DFT results

r²SCAN run on monoclinic HfO2 (space group P21/c), interstitial Rh, net spin 1 μB at charge +2 and 0 μB at charge +1 (remark: the host also self-traps holes; such energies were too low in their lab check) finished: vertical photoluminescence energy for hole capture at charge +1 = 0.68 eV, optical ionization energy (vertical) for hole detrapping from charge +2 = 2.46 eV